Simulation summary

Within PBEsol, chalcopyrite AgInS2 (space group I-42d, tetragonal) (+3% biaxial strain in the (110) plane) is found to have an E(ε) − E(0) of 11.28 meV per atom and a ⟨σ∥⟩ (tension positive) of 2.653 GPa.
Within LDA, WMoS2Te2 (space group P-6m2) (+0.75% shear strain between [11-20] and [0001]) is found to have an E(ε) − E(0) of 0.097 meV per atom and a σ_shear of 0.199 GPa.